Simulation summary

With HSE06 ΔSCF on r²SCAN geometries, we obtain for an O atom (neighbours Zn at 1.95 Å (which has 4 O), Zn at 1.98 Å (3 O), In at 2.08 Å (5 O), Zn at 2.23 Å (5 O); 2.74 Å from the defect) at an O vacancy holding one H (charge -1; as H on metal; the missing O was bonded to 2 In, 1 Ga and 1 Zn; nearest metals In at 1.6 Å, In at 2.0 Å, Zn at 2.2 Å, Ga at 3.3 Å and Ga at 3.4 Å) in amorphous InGaZnO4 (remark: not checked against measurements; a learned potential made the glass; metals trap two of the electrons, and in HSE06 such forms are almost never as stable as charge +1; without the cell's charged background, about 0.2 eV higher per unit of positive charge) a core-level O 1s binding-energy shift (relative to its element's mean in the defect-free film) of -0.37 eV.